Relaxed structures from a DFT study of these cases:
- a 2-atom Sb cluster on bare wurtzite ZnO(10-10)
- a single Sb adatom on bare wurtzite ZnO(10-10)
- a 3-atom Sb cluster on bare wurtzite ZnO(10-10)
- a 4-atom Sb cluster on bare wurtzite ZnO(10-10)
- a 5-atom Sb cluster on bare wurtzite ZnO(10-10)
- a 6-atom Sb cluster on bare wurtzite ZnO(10-10)

They can include metastable forms and reference structures, such as a clean host or a free molecule. Learned potentials proposed many of the starting structures, and made any amorphous part.

A slab (O64Sb6Zn64), relaxed in rev-vdW-DF2 with the first 64 atoms held:
134
Lattice="12.9027 0 0 0 10.3924 0 0 0 27.8" pbc="T T F"
O 1.607 1.972 2
O 4.833 1.972 2
O 8.059 1.972 2
O 11.284 1.972 2
O 1.607 7.168 2
O 4.833 7.168 2
O 8.059 7.168 2
O 11.284 7.168 2
Zn 1.607 0.163 2.344
Zn 4.833 0.163 2.344
Zn 8.059 0.163 2.344
Zn 11.284 0.163 2.344
Zn 1.607 5.359 2.344
Zn 4.833 5.359 2.344
Zn 8.059 5.359 2.344
Zn 11.284 5.359 2.344
Zn 3.22 2.578 2.815
Zn 6.446 2.578 2.815
Zn 9.671 2.578 2.815
Zn 12.897 2.578 2.815
Zn 3.22 7.774 2.815
Zn 6.446 7.774 2.815
Zn 9.671 7.774 2.815
Zn 12.897 7.774 2.815
O 3.22 4.541 2.964
O 6.446 4.541 2.964
O 9.671 4.541 2.964
O 12.897 4.541 2.964
O 3.22 9.737 2.964
O 6.446 9.737 2.964
O 9.671 9.737 2.964
O 12.897 9.737 2.964
O 3.22 1.941 4.765
O 6.446 1.941 4.765
O 9.671 1.941 4.765
O 12.897 1.941 4.765
O 3.22 7.137 4.765
O 6.446 7.137 4.765
O 9.671 7.137 4.765
O 12.897 7.137 4.765
Zn 3.22 5.179 4.878
Zn 6.446 5.179 4.878
Zn 9.671 5.179 4.878
Zn 12.897 5.179 4.878
Zn 3.22 10.376 4.878
Zn 6.446 10.376 4.878
Zn 9.671 10.376 4.878
Zn 12.897 10.376 4.878
Zn 1.607 2.556 5.675
Zn 4.833 2.556 5.675
Zn 8.059 2.556 5.675
Zn 11.284 2.556 5.675
Zn 1.607 7.752 5.675
Zn 4.833 7.752 5.675
Zn 8.059 7.752 5.675
Zn 11.284 7.752 5.675
O 1.607 4.53 5.758
O 4.833 4.53 5.758
O 8.059 4.53 5.758
O 11.284 4.53 5.758
O 1.607 9.726 5.758
O 4.833 9.726 5.758
O 8.059 9.726 5.758
O 11.284 9.726 5.758
O 1.6 1.937 7.585
O 8.072 1.948 7.596
O 4.845 1.955 7.618
O 11.281 1.957 7.586
Zn 1.619 5.163 7.639
Zn 11.279 5.156 7.631
O 1.603 7.148 7.585
O 4.821 7.126 7.596
O 8.068 7.136 7.592
O 11.297 7.137 7.568
Zn 8.051 10.364 7.646
Zn 11.283 10.381 7.639
Zn 4.836 5.129 7.673
Zn 8.043 5.144 7.662
Zn 1.613 10.352 7.671
Zn 4.826 10.363 7.669
O 12.897 4.506 8.538
Zn 6.444 7.72 8.519
Zn 9.704 7.731 8.532
Zn 3.207 7.777 8.526
Zn 12.885 7.809 8.512
Zn 3.192 2.531 8.571
Zn 12.895 2.513 8.594
Zn 6.484 2.578 8.584
Zn 9.68 2.575 8.585
O 3.204 4.526 8.609
O 6.445 4.56 8.645
O 9.68 4.56 8.592
O 6.458 9.708 8.614
O 9.669 9.718 8.593
O 3.222 9.75 8.646
O 12.875 9.782 8.635
Zn 9.729 0.027 10.419
Zn 12.87 5.168 10.353
O 9.71 7.119 10.44
O 12.887 7.144 10.372
Zn 6.371 0.013 10.485
O 3.159 1.957 10.499
O 6.497 1.957 10.494
O 9.746 1.968 10.459
O 12.901 1.978 10.498
Zn 3.261 5.126 10.51
Zn 9.584 5.097 10.502
O 3.207 7.111 10.454
O 6.452 7.088 10.481
Zn 0.016 0 10.565
Zn 3.192 10.364 10.637
Zn 6.483 5.052 10.656
Zn 4.833 2.689 11.14
Zn 8.088 7.837 11.096
Zn 4.823 7.907 11.124
Zn 1.574 7.865 11.21
O 1.545 4.609 11.41
O 11.304 4.594 11.436
O 4.85 9.741 11.45
O 8.084 9.737 11.436
O 8.097 4.434 11.478
O 4.805 4.537 11.474
O 1.57 9.715 11.476
O 11.242 9.669 11.501
Zn 1.578 2.477 11.638
Zn 11.299 2.538 11.573
Zn 11.335 7.634 11.56
Zn 8.16 2.524 11.696
Sb 8.142 0.363 13.324
Sb 11.383 5.633 13.284
Sb 1.394 5.295 13.383
Sb 10.947 10.025 13.594
Sb 11.463 2.345 14.168
Sb 1.457 2.554 14.274

A slab (O64Sb6Zn64), relaxed in PBEsol with the first 64 atoms held:
134
Lattice="12.9027 0 0 0 10.3924 0 0 0 27.8" pbc="T T F"
O 1.607 1.972 2
O 4.833 1.972 2
O 8.059 1.972 2
O 11.284 1.972 2
O 1.607 7.168 2
O 4.833 7.168 2
O 8.059 7.168 2
O 11.284 7.168 2
Zn 1.607 0.163 2.344
Zn 4.833 0.163 2.344
Zn 8.059 0.163 2.344
Zn 11.284 0.163 2.344
Zn 1.607 5.359 2.344
Zn 4.833 5.359 2.344
Zn 8.059 5.359 2.344
Zn 11.284 5.359 2.344
Zn 3.22 2.578 2.815
Zn 6.446 2.578 2.815
Zn 9.671 2.578 2.815
Zn 12.897 2.578 2.815
Zn 3.22 7.774 2.815
Zn 6.446 7.774 2.815
Zn 9.671 7.774 2.815
Zn 12.897 7.774 2.815
O 3.22 4.541 2.964
O 6.446 4.541 2.964
O 9.671 4.541 2.964
O 12.897 4.541 2.964
O 3.22 9.737 2.964
O 6.446 9.737 2.964
O 9.671 9.737 2.964
O 12.897 9.737 2.964
O 3.22 1.941 4.765
O 6.446 1.941 4.765
O 9.671 1.941 4.765
O 12.897 1.941 4.765
O 3.22 7.137 4.765
O 6.446 7.137 4.765
O 9.671 7.137 4.765
O 12.897 7.137 4.765
Zn 3.22 5.179 4.878
Zn 6.446 5.179 4.878
Zn 9.671 5.179 4.878
Zn 12.897 5.179 4.878
Zn 3.22 10.376 4.878
Zn 6.446 10.376 4.878
Zn 9.671 10.376 4.878
Zn 12.897 10.376 4.878
Zn 1.607 2.556 5.675
Zn 4.833 2.556 5.675
Zn 8.059 2.556 5.675
Zn 11.284 2.556 5.675
Zn 1.607 7.752 5.675
Zn 4.833 7.752 5.675
Zn 8.059 7.752 5.675
Zn 11.284 7.752 5.675
O 1.607 4.53 5.758
O 4.833 4.53 5.758
O 8.059 4.53 5.758
O 11.284 4.53 5.758
O 1.607 9.726 5.758
O 4.833 9.726 5.758
O 8.059 9.726 5.758
O 11.284 9.726 5.758
O 11.285 1.942 7.541
O 1.625 1.937 7.56
O 8.08 1.943 7.571
O 4.848 1.952 7.604
Zn 4.828 5.149 7.648
Zn 1.628 5.157 7.641
Zn 8.03 5.171 7.61
Zn 11.278 5.185 7.605
O 1.605 7.135 7.575
O 4.852 7.13 7.574
O 8.056 7.137 7.557
O 11.259 7.148 7.563
Zn 1.61 10.355 7.645
Zn 8.039 10.365 7.629
Zn 11.29 10.373 7.62
Zn 4.826 10.362 7.658
Zn 12.895 2.59 8.432
Zn 6.492 2.533 8.538
Zn 9.695 2.531 8.521
Zn 3.213 2.569 8.515
O 9.662 4.508 8.484
O 12.877 4.564 8.538
Zn 3.235 7.767 8.462
Zn 6.475 7.797 8.5
Zn 9.642 7.805 8.487
Zn 12.875 7.76 8.456
O 9.677 9.766 8.54
O 3.22 4.539 8.585
O 6.457 4.513 8.555
O 3.209 9.734 8.584
O 12.882 9.722 8.558
O 6.447 9.762 8.579
O 12.884 1.954 10.271
Zn 9.619 5.172 10.277
O 9.656 7.125 10.329
Zn 0.007 0.013 10.427
Zn 9.552 0 10.41
O 3.191 1.955 10.447
O 9.766 1.97 10.406
Zn 0.04 5.142 10.42
Zn 6.373 5.176 10.417
O 3.221 7.106 10.389
O 6.466 7.125 10.366
O 12.869 7.125 10.377
O 6.571 1.943 10.466
Zn 3.195 10.373 10.545
Zn 3.214 5.121 10.556
Zn 6.496 10.329 10.559
Zn 4.884 2.683 10.993
Zn 1.607 7.942 10.959
Zn 4.859 7.957 10.951
Zn 1.539 2.674 11.22
Zn 11.239 7.772 11.195
O 4.852 4.511 11.347
O 8.07 4.539 11.347
O 11.209 4.556 11.342
O 1.548 9.751 11.348
O 4.828 9.767 11.327
Zn 11.36 2.51 11.446
O 1.571 4.549 11.357
O 8.095 9.627 11.351
O 11.231 9.722 11.367
Zn 8.18 2.52 11.497
Zn 8.059 7.734 11.518
Sb 8.122 5.636 13.133
Sb 11.019 5.613 13.115
Sb 10.946 10.236 13.405
Sb 0.003 1.855 13.585
Sb 8.783 1.685 13.912
Sb 10.888 3.378 14.873

A slab (O64Sb6Zn64), relaxed in rev-vdW-DF2 with the first 64 atoms held:
134
Lattice="12.9027 0 0 0 10.3924 0 0 0 27.8" pbc="T T F"
O 1.607 1.972 2
O 4.833 1.972 2
O 8.059 1.972 2
O 11.284 1.972 2
O 1.607 7.168 2
O 4.833 7.168 2
O 8.059 7.168 2
O 11.284 7.168 2
Zn 1.607 0.163 2.344
Zn 4.833 0.163 2.344
Zn 8.059 0.163 2.344
Zn 11.284 0.163 2.344
Zn 1.607 5.359 2.344
Zn 4.833 5.359 2.344
Zn 8.059 5.359 2.344
Zn 11.284 5.359 2.344
Zn 3.22 2.578 2.815
Zn 6.446 2.578 2.815
Zn 9.671 2.578 2.815
Zn 12.897 2.578 2.815
Zn 3.22 7.774 2.815
Zn 6.446 7.774 2.815
Zn 9.671 7.774 2.815
Zn 12.897 7.774 2.815
O 3.22 4.541 2.964
O 6.446 4.541 2.964
O 9.671 4.541 2.964
O 12.897 4.541 2.964
O 3.22 9.737 2.964
O 6.446 9.737 2.964
O 9.671 9.737 2.964
O 12.897 9.737 2.964
O 3.22 1.941 4.765
O 6.446 1.941 4.765
O 9.671 1.941 4.765
O 12.897 1.941 4.765
O 3.22 7.137 4.765
O 6.446 7.137 4.765
O 9.671 7.137 4.765
O 12.897 7.137 4.765
Zn 3.22 5.179 4.878
Zn 6.446 5.179 4.878
Zn 9.671 5.179 4.878
Zn 12.897 5.179 4.878
Zn 3.22 10.376 4.878
Zn 6.446 10.376 4.878
Zn 9.671 10.376 4.878
Zn 12.897 10.376 4.878
Zn 1.607 2.556 5.675
Zn 4.833 2.556 5.675
Zn 8.059 2.556 5.675
Zn 11.284 2.556 5.675
Zn 1.607 7.752 5.675
Zn 4.833 7.752 5.675
Zn 8.059 7.752 5.675
Zn 11.284 7.752 5.675
O 1.607 4.53 5.758
O 4.833 4.53 5.758
O 8.059 4.53 5.758
O 11.284 4.53 5.758
O 1.607 9.726 5.758
O 4.833 9.726 5.758
O 8.059 9.726 5.758
O 11.284 9.726 5.758
O 1.626 1.938 7.582
O 8.082 1.943 7.593
O 11.285 1.942 7.564
O 4.849 1.953 7.626
Zn 8.03 5.159 7.634
Zn 11.275 5.172 7.63
O 1.607 7.135 7.596
O 4.85 7.131 7.596
O 8.054 7.136 7.576
O 11.258 7.147 7.583
Zn 11.291 10.362 7.643
Zn 1.629 5.146 7.667
Zn 4.827 5.14 7.674
Zn 1.613 10.346 7.669
Zn 4.825 10.353 7.684
Zn 8.039 10.355 7.652
Zn 12.895 2.574 8.492
O 9.661 4.507 8.546
Zn 12.875 7.744 8.509
Zn 3.235 7.755 8.523
Zn 9.64 7.785 8.544
Zn 6.494 2.519 8.595
Zn 9.696 2.517 8.584
Zn 3.215 2.556 8.573
O 3.22 4.539 8.648
O 6.457 4.511 8.613
O 12.876 4.561 8.593
Zn 6.473 7.784 8.557
O 3.209 9.736 8.647
O 12.882 9.719 8.612
O 6.447 9.763 8.636
O 9.679 9.761 8.592
O 12.891 1.952 10.35
Zn 9.614 5.148 10.362
O 6.469 7.122 10.438
O 9.646 7.115 10.405
O 12.865 7.117 10.446
Zn 0.007 -0.001 10.496
O 6.576 1.946 10.541
O 3.195 1.953 10.524
O 9.77 1.973 10.491
Zn 0.034 5.123 10.494
Zn 6.379 5.16 10.493
O 3.22 7.106 10.466
Zn 9.559 10.383 10.475
Zn 3.214 5.11 10.64
Zn 6.493 10.323 10.634
Zn 3.193 10.36 10.629
Zn 4.889 2.666 11.14
Zn 1.6 7.913 11.107
Zn 4.863 7.932 11.098
Zn 1.544 2.659 11.347
Zn 11.233 7.756 11.289
O 4.829 9.762 11.448
O 4.858 4.514 11.468
O 8.072 4.538 11.476
O 1.563 4.551 11.472
O 11.202 4.555 11.471
O 8.101 9.64 11.453
O 1.539 9.743 11.464
O 11.228 9.715 11.481
Zn 8.184 2.5 11.627
Zn 11.371 2.495 11.558
Zn 8.054 7.739 11.637
Sb 8.096 5.648 13.272
Sb 11.028 5.605 13.264
Sb 10.953 10.173 13.543
Sb 0.006 1.833 13.735
Sb 8.752 1.618 14.058
Sb 10.868 3.353 15.051
